DFT results

Formula; Symmetry; System; Functional; Remark; Result
orthorhombic nickel germanide(010) surface; Pnma; 5.2 Å film; GGA-PBE; -; "mean nearest-neighbor separation 2.333 angstrom; film thickness (nucleus to nucleus) 3.359 angstrom; separation of the closest pair of atoms 2.330 angstrom"
NiFe; -; (001) film, about 9 Å thick ({10-10} on the underlying hexagonal axes), with Cu for the outermost Fe; GGA-PBEsol; -; "mean nearest-neighbor separation 2.447 angstrom; vertical distance between the top and bottom atoms 6.987 angstrom; first-neighbor distance from a substitutional site to the film's host atoms 2.439 angstrom"
BiSbSTe2; C2/m; sheet, 1 layer; PBE+D3(BJ); -; "mean nearest-neighbor separation 2.949 angstrom; vertical distance between the top and bottom atoms 7.011 angstrom; lattice parameter along the a axis 4.166 angstrom; unit cell dimension b 7.235 angstrom"
ordered In₀.₂Ga₀.₈Sb(112̄0) surface; R3m; 6.7 Å film; GGA-PBE; -; "mean nearest-neighbor separation 2.705 angstrom; film thickness (nucleus to nucleus) 5.301 angstrom; separation of the closest pair of atoms 2.669 angstrom"
L12 FeNi₃(111) surface; -; 6.0 Å film; GGA-PBEsol; -; "mean nearest-neighbor separation 2.436 angstrom; film thickness (nucleus to nucleus) 3.986 angstrom; separation of the closest pair of atoms 2.430 angstrom"
GaInNSb(112̄0) surface; P3m1; 7.7 Å film; GGA-PBEsol; -; "mean nearest-neighbor separation 2.133 angstrom; film thickness (nucleus to nucleus) 7.320 angstrom; separation of the closest pair of atoms 1.853 angstrom"
NbW3C4; Imm2; (100) surface, 7.4 Å film; GGA-PBE; -; "mean nearest-neighbor separation 2.121 angstrom; film thickness (nucleus to nucleus) 5.900 angstrom; separation of the closest pair of atoms 2.016 angstrom"
magnesia; -; thin film exposing the (0001) face, about 11 Å thick, with Ni for the outermost Mg; GGA-PBE; -; "mean nearest-neighbor separation 2.034 angstrom; vertical distance between the top and bottom atoms 8.460 angstrom; first-neighbor distance from a substitutional site to the film's host atoms 2.034 angstrom"
ordered Sc₀.₇₅In₀.₂₅N(010) surface; C2/m; 8.0 Å film; GGA-PBEsol; -; "mean nearest-neighbor separation 2.137 angstrom; film thickness (nucleus to nucleus) 6.384 angstrom; separation of the closest pair of atoms 2.038 angstrom"
orthorhombic barium iodide(001) surface; -; 10.6 Å film; GGA-PBEsol; -; "mean nearest-neighbor separation 3.424 angstrom; film thickness (nucleus to nucleus) 10.36 angstrom; separation of the closest pair of atoms 3.424 angstrom"
bismuth selenoiodide(010) surface; Pnma; 4.2 Å film; r²SCAN; -; "mean nearest-neighbor separation 2.737 angstrom; film thickness (nucleus to nucleus) 2.934 angstrom; separation of the closest pair of atoms 2.648 angstrom"
rock-salt indium(III) nitride(001) surface; Fm3̄m; 11.6 Å film; GGA-PBEsol; -; "mean nearest-neighbor separation 2.305 angstrom; film thickness (nucleus to nucleus) 9.260 angstrom; separation of the closest pair of atoms 2.298 angstrom"
Ga₂ZrSc(110) surface; Pmmm; 7.2 Å film; GGA-PBEsol; -; "mean nearest-neighbor separation 2.821 angstrom; film thickness (nucleus to nucleus) 5.002 angstrom; separation of the closest pair of atoms 2.755 angstrom"
Ru₂TaTi(100) surface; Pmma; 8.9 Å film; GGA-PBE; -; "mean nearest-neighbor separation 2.620 angstrom; film thickness (nucleus to nucleus) 6.751 angstrom; separation of the closest pair of atoms 2.537 angstrom"
ordered WS₁.₅Se₀.₅; Pm; two-dimensional structure, 2 layers; r²SCAN+D3(BJ); -; "mean nearest-neighbor separation 2.424 angstrom; vertical distance between the top and bottom atoms 9.817 angstrom; average interlayer spacing 6.337 angstrom"
CsCl-type ruthenium monosilicide(110) surface; Pm3̄m; 6.2 Å film; GGA-PBE; -; "mean nearest-neighbor separation 2.506 angstrom; film thickness (nucleus to nucleus) 4.186 angstrom; separation of the closest pair of atoms 2.469 angstrom"
ordered Sn₀.₂Ge₀.₈Te(010) surface; Cm; 6.3 Å film; GGA-PBEsol; doubtful: the cell's symmetry or starting geometry may have kept it from a lower structure; "mean nearest-neighbor separation 2.703 angstrom; film thickness (nucleus to nucleus) 4.289 angstrom; separation of the closest pair of atoms 2.563 angstrom"
TaWO4; Cmmm; (100) surface, 7.0 Å film; GGA-PBEsol; -; "mean nearest-neighbor separation 1.958 angstrom; film thickness (nucleus to nucleus) 6.843 angstrom; separation of the closest pair of atoms 1.896 angstrom"
GaSrGeH; P3m1; -; GGA-PBEsol; doubtful; mean nearest-neighbor separation 2.110 angstrom
ordered Sn₀.₅Ge₀.₅Sb₂Se₂Te₂; Cm; two-dimensional structure, 1 layer; rVV10; -; "mean nearest-neighbor separation 2.879 angstrom; vertical distance between the top and bottom atoms 11.14 angstrom; lattice parameter along the a axis 4.224 angstrom; unit cell dimension b 7.340 angstrom"
HfTe3; P21/m; sheet, 2 layers; PBE+D3(BJ); -; "mean nearest-neighbor separation 2.888 angstrom; vertical distance between the top and bottom atoms 16.53 angstrom; average interlayer spacing 9.832 angstrom"
TaNbCN; R3m; (11-20) surface, 9.5 Å film; GGA-PBE; -; "mean nearest-neighbor separation 2.106 angstrom; film thickness (nucleus to nucleus) 7.863 angstrom; separation of the closest pair of atoms 2.042 angstrom"
In₂Al₂BP₅(010) surface; Cm; 7.7 Å film; r²SCAN; -; "mean nearest-neighbor separation 2.221 angstrom; film thickness (nucleus to nucleus) 6.671 angstrom; separation of the closest pair of atoms 1.931 angstrom"
indium(101̄0) surface; P6₃/mmc; 14.5 Å film; GGA-PBEsol; -; "mean nearest-neighbor separation 3.199 angstrom; film thickness (nucleus to nucleus) 12.06 angstrom; separation of the closest pair of atoms 3.183 angstrom"